1. Ag (Fm-3m), (001) slab, d_slab = 6.1 Å: DFT-PBEsol mean distance to the nearest neighbour 2.841 Å, distance between the film's outermost nuclei 3.986 Å, shortest distance between two atoms 2.841 Å
2. BiLiPd2 (Fm-3m), (110) slab, d_slab = 6.8 Å: DFT-PBEsol mean distance to the nearest neighbour 2.654 Å, distance between the film's outermost nuclei 4.903 Å, shortest distance between two atoms 2.502 Å
3. 6H-ZnS, (10-10) slab, d_slab = 11.1 Å: DFT-PBE mean distance to the nearest neighbour 2.267 Å, distance between the film's outermost nuclei 10.50 Å, shortest distance between two atoms 2.103 Å
4. Au2Ti (I4/mmm), (100) slab, d_slab = 5.1 Å: DFT-PBEsol mean distance to the nearest neighbour 2.688 Å, distance between the film's outermost nuclei 3.365 Å, shortest distance between two atoms 2.663 Å
5. orthorhombic NiSi (Pnma), (100) slab, d_slab = 10.2 Å: DFT-PBEsol mean distance to the nearest neighbour 2.262 Å, distance between the film's outermost nuclei 9.265 Å, shortest distance between two atoms 2.222 Å
6. IrO2 (P42/mnm), (001) slab, d_slab = 4.7 Å: DFT-PBEsol mean distance to the nearest neighbour 1.905 Å, distance between the film's outermost nuclei 3.097 Å, shortest distance between two atoms 1.880 Å
7. α-GeTe, (11-20) slab, d_slab = 16.9 Å: DFT-PBE mean distance to the nearest neighbour 2.803 Å, distance between the film's outermost nuclei 15.04 Å, shortest distance between two atoms 2.775 Å
8. VTi2C2N (I4mm), (110) slab, d_slab = 6.3 Å: DFT-PBEsol mean distance to the nearest neighbour 2.038 Å, distance between the film's outermost nuclei 4.322 Å, shortest distance between two atoms 1.920 Å
9. wurtzite HgSe, (11-20) slab, d_slab = 8.9 Å: DFT-r2SCAN mean distance to the nearest neighbour 2.584 Å, distance between the film's outermost nuclei 6.984 Å, shortest distance between two atoms 2.581 Å
10. ordered Hf0.5Zr0.5O2 (P21), (100) slab, d_slab = 5.1 Å: DFT-PBE mean distance to the nearest neighbour 2.008 Å, distance between the film's outermost nuclei 4.243 Å, shortest distance between two atoms 1.932 Å
11. lautite (CuAsS), (001) slab, d_slab = 10.7 Å: DFT-PBEsol mean distance to the nearest neighbour 2.217 Å, distance between the film's outermost nuclei 9.788 Å, shortest distance between two atoms 2.127 Å
12. MnCaSi (P4/nmm), (100) slab, d_slab = 3.9 Å: DFT-PBE mean distance to the nearest neighbour 2.558 Å, distance between the film's outermost nuclei 2.347 Å, shortest distance between two atoms 2.388 Å